## Li3Ru2ZnP3 (space group P4/nmm)
r2SCAN meta-GGA results
formation energy: -0.71 eV/atom

## SrAc₂P₂ (space group P4/nmm, #129)
r2SCAN meta-GGA results
formation energy: -1.40 eV/atom

## Ca3Fe5O11 (space group Pm)
r2SCAN+U results
formation energy: -2.16 eV/atom

## Cs₄Sn₃I₂Br₁₀ (space group Cm, #8)
r2SCAN+rVV10 results
formation energy: -1.33 eV/atom

## Cs₃Mo₂Br₉ (space group P6₃/mmc, #194)
r2SCAN+rVV10 results
formation energy: -1.40 eV/atom

## RbSrPt₄ (space group Cmmm, #65)
r2SCAN meta-GGA results
formation energy: -0.51 eV/atom

## RbScSnO₄ (space group Pm, #6)
HSE06 hybrid DFT results
formation energy: -2.36 eV/atom

## Y₆Ir₂Al (space group Immm, #71), no spin
r2SCAN meta-GGA results
formation energy: -0.62 eV/atom